DFT results

compound	system	method	remark	nuclear quadrupole coupling constant C_Q of ⁷¹Ga [MHz]
Ga-Zn-O in the amorphous phase (Ga:Zn at. ratio 5:1)	Ga atom (bonded to 5 O at 1.88 to 1.99 Å), defect-free, quenched sample 6	LAK on r2SCAN geometries	such values missed their lab check; a learned potential made the glass	14.8